Compound & Symmetry & Case & Method & N(E) within ~0.4 eV of E$_F$ [states/eV per atom] \\
\hline
ScTa$_{11}$Nb$_{20}$C$_{16}$ & P3m1 & - & r2SCAN & 0.381 \\
AgCu$_4$Bi & F$\bar{4}$3m & Ni-on-Cu substitution ($\mathrm{Ni_{Cu}}$), 1 in 16 & r2SCAN & 0.324 \\